Calculated properties

AgZrSe2 [P-3m1]; HISS; elastic Debye temperature: 229.0 K